DFT results

compound  case  method  remark  TS energy relative to separated reactants [eV]  increase in TS energy caused by the inhibitor, relative to the uninhibited surface, each at its best site [eV]
non-crystalline HfO₂ with 6.7 surface OH groups per square nanometer  reaction HfCl4 → HfCl3* + Cl* at a full inhibitor layer of butanoic acid (bound by nPrCOOH + OH* → C4H7O2* + H2O; 5.0 per nm²), lateral cell area: 1.19 nm²  HSE06-D3(BJ)//r2SCAN+rVV10  not checked against measurements; one patch of a glass that a learned potential made; the inhibitors move aside, over an unknown barrier; the top may be a constrained point on the way into the layer; the top of the way in, as none of the reaction's own was located  0.66  3.03